DFT results

HSE predicts that Pd6SbTe2 (I4mm, no. 107) (at 7.5 GPa) has an electronic density of states near the Fermi level (within about 0.2 eV) of 0.344 states/eV per atom.
r2SCAN+rVV10 predicts that RuO2 (P42/mnm) (-2% biaxial strain in the (001) plane) has an electronic density of states near the Fermi level (within about 0.2 eV) of 0.476 states/eV per atom.
r²SCAN predicts that Mn3Ga2Si (Cmmm) (on the lattice of Mn3Al2Si) has an electronic density of states near the Fermi level (within about 0.2 eV) of 0.422 states/eV per atom, a spin polarization near the Fermi level of -19.94 %, a shear modulus (VRH average) of 77.66 GPa, a VRH-averaged elastic modulus E of 195.3 GPa, a largest on-site spin moment of 2.751 μ_B and a Poisson's ratio (Voigt–Reuss–Hill average) of 0.257.
r²SCAN predicts that AsN2SeY4 (P2/m, no. 10) has an electronic density of states near the Fermi level (within about 0.2 eV) of 0.241 states/eV per atom, a shear modulus (VRH average) of 74.40 GPa, a VRH-averaged elastic modulus E of 183.8 GPa, a Poisson's ratio (Voigt–Reuss–Hill average) of 0.235, a polycrystalline longitudinal elastic wave velocity vl of 6.050 km/s and a transverse acoustic velocity vT in polycrystalline form of 3.560 km/s.
vdW-DF-cx predicts that MnFeZn4 intermetallic (Immm, no. 71) has an electronic density of states near the Fermi level (within about 0.2 eV) of 0.568 states/eV per atom, a spin polarization near the Fermi level of -44.10 % and a largest on-site spin moment of 3.180 μ_B.
DFT-LDA gives Al2Ir2MnNiZr2 (P-4m2, no. 115) an electronic density of states near the Fermi level (within about 0.2 eV) of 0.509 states/eV per atom.
GGA-PBEsol gives V2Cu3Ni3 intermetallic (Pmmm, no. 47) an electronic density of states near the Fermi level (within about 0.2 eV) of 1.282 states/eV per atom, a spin polarization near the Fermi level of 77.34 % and a largest on-site spin moment of 1.596 μ_B.
r²SCAN predicts that Cu5AgP (copper silver phosphide) (P4/mmm, no. 123) has an electronic density of states near the Fermi level (within about 0.2 eV) of 0.315 states/eV per atom.
TM gives Ti5Ru3 intermetallic (P4/mmm, no. 123) (+2.4% biaxial strain in the (100) plane) an electronic density of states near the Fermi level (within about 0.2 eV) of 0.782 states/eV per atom.
r²SCAN gives W2Ti3C5 (tungsten titanium carbide) (R-3m, no. 166) an electronic density of states near the Fermi level (within about 0.2 eV) of 0.276 states/eV per atom.
HSE gives InBiS2 (indium bismuth sulfide) (C2/m, no. 12) (at 1.5 GPa) an electronic density of states near the Fermi level (within about 0.2 eV) of 0.113 states/eV per atom.
GGA-PBEsol predicts that Hf3TaCu4 intermetallic (P4/mmm, no. 123) has an electronic density of states near the Fermi level (within about 0.2 eV) of 1.158 states/eV per atom.
DFT-LDA predicts that Li4Zn3 (I4/mmm) (on the lattice of Ag4Zn3) has an electronic density of states near the Fermi level (within about 0.2 eV) of 0.328 states/eV per atom.
HSE06+D3(BJ) gives CdI2-type hafnium ditelluride (+1.6% uniaxial strain along [11-20], other dimensions held) an electronic density of states near the Fermi level (within about 0.2 eV) of 0.061 states/eV per atom.
SG4 predicts that CeNiCd intermetallic (P-62m, no. 189) has an electronic density of states near the Fermi level (within about 0.2 eV) of 1.729 states/eV per atom.
GGA-PBEsol predicts that Ir7Pt (Fmm2) (-3% uniaxial strain along [001]) has an electronic density of states near the Fermi level (within about 0.2 eV) of 1.191 states/eV per atom, an E(ε) − E(0) of 21.82 meV/atom and a uniaxial normal stress (compression negative) of -16.81 GPa.